First-principles data

Q: What does PBEsol on r2SCAN+rVV10 geometries give for a t-Hf0.5Zr0.5O2 (110) slab in vacuum (P42/nmc, 6 cation layers) (bare slab biaxially strained by -3%, Hf and Zr on alternating cation planes, indices based on a 3.6 × 3.6 × 5.2 Å unit cell) (remark: not checked against measurements)?
A: The energy of the corresponding bulk at the same strain with respect to unstrained monoclinic (P21/c) bulk is 184.4 meV per cation.

Task: estimate the r2SCAN on r2SCAN+rVV10 geometries result for a free-standing (011) slab of polar orthorhombic (Pca21) HfO2 with 8 cation layers (polar axis: c, biaxial strain: +3%, adsorbates: none, face labels: by as-cut polarization) (remark: not checked against measurements).
Answer: energy of the corresponding bulk at the same strain with respect to unstrained monoclinic (P21/c) bulk 117.3 meV per cation